Task: estimate the HISS result for CsKCaBrI3 in No. 44 (cell parameters taken from CsRbCaBrI3).
Answer: min. optical phonon freq. at Γ (imag. as negative) -42.48 1/cm

Task: estimate the PET-OMAD-S+D3(BJ) (machine-learned potential) result for AgCuCdGeSe2S2 in No. 5.
Answer: ΔEf -0.32 eV atom⁻¹